* Cu4PtLa [No. 216]: DFT-HSE06 average DOS within approximately ±0.4 eV of the Fermi level 0.393 states/eV per atom
* Al3NiNb2 [No. 194], neutral aluminum-on-nickel antisite defect (Al_Ni), 36-atom host supercell: DFT-HSE06 (remark: doubtful: the average over energy may be far from the value at the Fermi level itself, and can even change the other way) average DOS within approximately ±0.4 eV of the Fermi level 0.288 states/eV per atom
* Ti2N [P-3m1]: DFT (LDA) average DOS within approximately ±0.4 eV of the Fermi level 0.828 states/eV per atom
* Zr6GeSb2 [P31m]: r²SCAN+SOC average DOS within approximately ±0.4 eV of the Fermi level 0.549 states/eV per atom
* anti-ThCr2Si2-type BiLa2O2: MS0 average DOS within approximately ±0.4 eV of the Fermi level 0.153 states/eV per atom
* Ni3Ge [No. 194]: TM average DOS within approximately ±0.4 eV of the Fermi level 0.873 states/eV per atom
* PtTiTe4 [No. 164]: BEEF-vdW average DOS within approximately ±0.4 eV of the Fermi level 0.549 states/eV per atom
* Ta2MoMnRu2 [I4mm]: r²SCAN+rVV10 average DOS within approximately ±0.4 eV of the Fermi level 0.732 states/eV per atom
* Hf2MgC [No. 160], chlorine substituting for carbon (Cl_C), sublattice concentration 1/7: DFT-r2SCAN average DOS within approximately ±0.4 eV of the Fermi level 0.538 states/eV per atom
* Sn2Sc8SeS5 [No. 71]: HISS average DOS within approximately ±0.4 eV of the Fermi level 0.322 states/eV per atom, ΔE_mix vs. Cmmm Sc4SnSe3 and Cmmm Sc4SnS3 16.84 meV atom⁻¹
* SiC [No. 44], neutral carbon vacancy defect (Vac_C) (site 2 of 3), 30-atom host supercell: GFN1-xTB (tight binding) average DOS within approximately ±0.4 eV of the Fermi level 0.148 states/eV per atom
* In2Bi2Te5 [P-3m1]: HSE06+D3(BJ) (remark: doubtful) average DOS within approximately ±0.4 eV of the Fermi level 0.309 states/eV per atom